GaPdF6 (P-1), neutral fluorine vacancy (site 2 of 3), 32-atom cell, from the pure elements
functional: SevenNet-0 (machine-learned potential)
defect formation energy: 2.0 eV

Al4Ga2AsSb5 (Pmm2), neutral lithium interstitial defect, 24-atom cell, from the pure elements
functional: r2SCAN
defect formation energy: 0.3 eV

Na3VBr6 (C2), neutral Br vacancy (site 2 of 3), 30-atom cell, from the pure elements
functional: HSE06
remark: doubtful: it includes the strain energy of another functional's geometry
defect formation energy: 1.8 eV

ordered AlP0.25As0.75 (Pm), neutral arsenic vacancy (site 3 of 3), 32-atom cell, from the pure elements
functional: HSE06
defect formation energy: 4.6 eV

Cu3Pd4Pt (Pmma), neutral platinum vacancy, 32-atom cell, from the pure elements
functional: optB88-vdW
remark: doubtful: it includes the strain energy of another functional's geometry
defect formation energy: 1.2 eV

La4CSe3 (P2/c), neutral selenium-on-carbon antisite, 32-atom cell, from the pure elements
functional: PET-OMat-S (machine-learned potential)
defect formation energy: -3.5 eV

In2RbCsO2 (Cm), neutral indium vacancy (site 2 of 2), 36-atom cell, from the pure elements
functional: HSE06
remark: doubtful: it includes the strain energy of another functional's geometry
defect formation energy: 1.4 eV

Sr3TaTi2O9 (P-3m1), neutral O vacancy (next to 2 Ti), 30-atom cell, from the pure elements
functional: PBEsol
defect formation energy: 6.3 eV

MnRu2As (P4/mmm), neutral H interstitial, 32-atom cell, from the pure elements
functional: r2SCAN
defect formation energy: 0.6 eV

AgPdZrMg (F-43m), neutral silver-on-zirconium antisite, 32-atom cell, from the pure elements
functional: PET-OMat-S (machine-learned potential)
defect formation energy: 0.6 eV

Al4InZn3Sr2 (P-4m2), neutral indium-on-aluminum antisite (site 2 of 3), 30-atom cell, from the pure elements
functional: r2SCAN
defect formation energy: -0.1 eV

InBaGe (P3m1), neutral germanium-on-indium antisite, 27-atom cell, from the pure elements
functional: PET-OMat-S (machine-learned potential)
defect formation energy: -0.2 eV

Si5C (P-4m2), neutral silicon vacancy (site 3 of 6), 48-atom cell, C-rich
functional: PET-OMat-S (machine-learned potential)
defect formation energy: 2.3 eV

TaTi2B6 (P-31m), neutral boron vacancy, 27-atom cell, from the pure elements
functional: LDA
remark: doubtful: it includes the strain energy of another functional's geometry
defect formation energy: 2.1 eV

Al3Cu8Ru (P3m1), neutral copper vacancy (site 6 of 8), 36-atom cell, from the pure elements
functional: PET-MAD-S 1.6 (machine-learned potential)
defect formation energy: 0.6 eV

Ga2ZnY (P4/mmm), neutral yttrium vacancy, 32-atom cell, from the pure elements
functional: BEEF-vdW
remark: doubtful: it includes the strain energy of another functional's geometry
defect formation energy: 2.8 eV

Ru2LaSrSi2 (P4mm), neutral ruthenium-on-lanthanum antisite, 24-atom cell, from the pure elements
functional: r2SCAN+SOC
defect formation energy: 4.0 eV

Ta5W2 (R-3m), neutral W vacancy, 28-atom cell, W-rich
functional: HSE06
remark: doubtful: it includes the strain energy of another functional's geometry
defect formation energy: 3.4 eV

SnGe5 (P6_3mc), neutral lithium interstitial defect, 48-atom cell, Ge-rich
functional: OFR2
remark: doubtful: it includes the strain energy of another functional's geometry
defect formation energy: -0.2 eV

SnMo3S6Se2 (P3m1), neutral molybdenum vacancy (site 3 of 3), 36-atom cell, from the pure elements
functional: HSE06
remark: doubtful: it includes the strain energy of another functional's geometry
defect formation energy: 6.4 eV

SnNiRhHf (F-43m), neutral hafnium-on-nickel antisite, 32-atom cell, from the pure elements
functional: MACE-MPA-0 (machine-learned potential)
defect formation energy: 1.0 eV

Sn2CuAu2Ni3 (Pm), neutral copper-on-nickel antisite (site 3 of 3), 32-atom cell, from the pure elements
functional: HSE06
remark: doubtful: it includes the strain energy of another functional's geometry
defect formation energy: 0.1 eV

TaZrScO6 (P4_2nm), neutral zirconium-on-tantalum antisite, 36-atom cell, from the pure elements
functional: vdW-DF-cx
remark: doubtful: it includes the strain energy of another functional's geometry
defect formation energy: 1.0 eV

AlCoIrTi (P4mm), neutral cobalt vacancy, 32-atom cell, from the pure elements
functional: r2SCAN
remark: doubtful: the cells may be in different spin or electronic states, so their differences needn't come from the stated change
defect formation energy: -0.2 eV